Calculated properties

La4SiGeBr4 (P2/m) by PBEsol+D3 → E_mix (ref. La₂SiBr₂ and La₂GeBr₂, both R-3m) 0.036 meV atom⁻¹